When monoclinic Mg3Zn3Te5Se [Cm, no. 8] is calculated with SCAN0, the theoretical Eg^dir is 2.872 eV. When orthorhombic ZrNbMo [Imma, no. 74] is calculated with r²SCAN+SOC, the theoretical bandgap energy is 0.00 eV. When monoclinic ordered Ge0.75Sn0.25C [Pm, no. 6] is calculated with GGA-PBEsol, the V/N is 14.0 Å³/atom. We ran r²SCAN+D4 on trigonal CsGaSbH [P3m1, no. 156] and found that its electron band mass is 0.07 m_0. We ran GGA-PBEsol on Ta3NbMo2C6 [P3m1] and found that its theoretical bandgap energy is 0.00 eV. We ran r²SCAN on hexagonal Ti6SeO5 [P-62m, no. 189] (biaxially strained by +2% in the (10-10) plane, cell otherwise fixed) and found that its strain-induced change in total energy is 13.55 meV atom⁻¹ and its mean in-plane stress σ∥ (positive = tensile) is 9.516 GPa. When tetragonal Ta5V [P4/mmm, no. 123] (-1.5% strain applied along the [110] axis) is calculated with HSE06 (remark: without LO-TO splitting), the highest-frequency Γ mode without LO–TO splitting is 222 1/cm. When trigonal LaYAl2In2 [P-3m1, no. 164] is calculated with r²SCAN, the ρλ figure of merit for basal-plane transport is 21.37 10⁻¹⁶ Ω m², the ρ0 × λ (∥ c) is 13.65 10⁻¹⁶ Ω m², the Voigt-Reuss-Hill Poisson ratio ν_VRH is 0.221, the polycrystalline longitudinal elastic wave velocity vl is 4.676 km s⁻¹, the transverse elastic wave velocity in the polycrystal is 2.797 km s⁻¹ and the Debye temperature from elastic constants is 316.6 K. When monoclinic ordered CdS0.8Se0.2 [Cm, no. 8] is calculated with HSE06, the ΔHf is -0.78 eV per atom. We ran PET-MAD-S 1.6+D3(BJ) (machine-learned potential) on orthorhombic ordered RbAl0.25Ga0.75Si0.5Ge0.5 [Imm2, no. 44] (+0.8% strain applied along the [001] axis) (remark: without LO-TO splitting) and found that its highest-frequency Γ mode without LO–TO splitting is 439 1/cm. We ran LDA on Rb2Sc2F4Br3Cl [I4mm] and found that its energy of mixing ΔE_mix (reference states: RbScF2Cl2 and RbScF2Br2, both in space group P4/mmm) is 2.420 meV atom⁻¹. When BSe [R-3m] is calculated with rVV10, the lowest ω_opt(Γ) (< 0 if imaginary) is 126.8 1/cm. When orthorhombic ordered AuGe0.5Si0.5S2 [Fmm2, no. 42] (at the lattice parameters of Ag2GeSiS4) is calculated with GGA-PBEsol (remark: without LO-TO splitting), the highest-frequency Γ mode without LO–TO splitting is 487 1/cm. We ran GGA-PBEsol on rhombohedral ordered Cd0.5Mg0.5S0.75Se0.25 [R3m, no. 160] and found that its electron band mass is 0.18 m_0. We ran GGA-PBEsol on monoclinic ordered CuIn0.5Al0.5O2 [C2/m, no. 12] and found that its V/N is 11.8 Å³/atom. We ran r²SCAN+rVV10 on SrAg2PbCl6 [R-3] (-1.5% uniaxial strain along [1-100]) and found that its V/N is 28.3 Å³/atom.